Simulation summary

interstitial Cu near the interface of amorphous SiO2 on amorphous InGaZnO4 (0.2 Å into the amorphous InGaZnO4 from interface 2, bonded to 4 O at charge +3, bonded to 2 O at charge +1) was studied in HISS (remark: one site in one model; shallow levels aren't counted), where its stable charge with the Fermi level at the VBM of amorphous InGaZnO4 equals 2 e and its stable charge with the Fermi level at the CBM of amorphous InGaZnO4 equals 1 e.